Computed values

Calculations on the (110) surface plane of InGaSeS₂ in Cc, monoclinic with r²SCAN (remark: perhaps lowered by a distortion) yield a surface energy σ of 0.40 J/m2.
Calculations on ordered Mg₀.₇₅Cd₀.₂₅Se in Pmn2₁, orthorhombic (temperature: 300) with Boltzmann equation in r2SCAN+rVV10 yield an isotropic average of the lattice thermal conductivity tensor at 300 K (Boltzmann transport, r2SCAN meta-GGA) of 6.04 W/m·K, a lattice thermal conductivity along the least conductive direction at 300 K (dispersion-corrected r2SCAN) of 5.39 W/m·K, a ratio of κL in the most conductive direction to that in the least conductive at 300 K (Boltzmann transport, r²SCAN) of 1.23, a mean relative phonon linewidth at 300 K (BTE, r2SCAN) of 0.94 % and a Wigner coherence term as a fraction of the total lattice thermal conductivity at 300 K (r2SCAN, Boltzmann transport) of 1.83 %.
Calculations on ordered Ga₀.₅Al₀.₅N in Pmc2₁, orthorhombic with r2SCAN, without spin-orbit coupling, over all directions yield a me* of 0.26 m0.
Calculations on Sc₃SbO₇ in P2₁, monoclinic with HSE yield a net magnetization of 0.00 Bohr magnetons per atom.